DFT-LDA gives sulvanite-type TaCu$_3$S$_4$ a calculated electronic band gap of 1.84 eV. Measurements on it find a band gap of 2.75 eV (sulvanite).

LDA+SOC gives hexagonal Pd$_2$Si (space group P6$_3$/mmc) (at 10 GPa) a calculated electronic band gap of 0.00 eV. In the lab, Pd2Si (P-62m) at ambient pressure shows a band gap of 0 eV (a metal, no gap).

r2SCAN meta-GGA gives R-phase FeBiO$_3$ (+1.6% uniaxial strain along [0001]) (remark: not the ground state) a calculated electronic band gap of 0.36 eV.

GGA-PBEsol predicts that MgAgN (space group Pnma) (-0.8% uniaxial strain along [100]) has a calculated electronic band gap of 0.00 eV.

r2SCAN+D3(BJ) predicts that tetragonal TiNb$_4$N$_5$ (space group I4/mmm) (+1% biaxial strain in the (100) plane) has a calculated electronic band gap of 0.00 eV.

B3LYP gives monoclinic Hf$_2$SiN$_4$ (space group Pm) (on the lattice of Ge2SiN4) a calculated electronic band gap of 2.02 eV.

AM05 predicts that orthorhombic ordered Zr$_{0.5}$Ti$_{0.5}$NbSi$_2$ (space group Pmm2) has a calculated electronic band gap of 0.00 eV.

GGA-PBEsol predicts that orthorhombic PbSiGe$_2$ (space group Pmm2) (-0.8% uniaxial strain along [100]) has a calculated electronic band gap of 0.00 eV.

GGA-PBE predicts that monoclinic ordered Ge$_{0.5}$Si$_{2.5}$N$_4$ (space group Pm) (+0.75% biaxial strain in the (001) plane) has a calculated electronic band gap of 3.82 eV.

HSE03 gives rhombohedral ordered SnS$_{1.75}$Se$_{0.25}$ (space group R3m) a calculated electronic band gap of 1.55 eV.

LAK gives rhombohedral ordered Al$_{0.6}$Ga$_{0.4}$P$_{0.8}$As$_{0.2}$ (space group R3m) a calculated electronic band gap of 1.87 eV.

PBE+D3 gives rhombohedral Sb$_2$Se$_2$Te (space group R$\bar{3}$m) (+2% biaxial strain in the (0001) plane) (remark: doubtful: the gap is so narrow that the bands may be crossed or inverted) a calculated electronic band gap of 0.09 eV.